Calculated properties

r2SCAN run on MgGa2SnN4 (space group I-4) finished: volume = 12.6 Å3/atom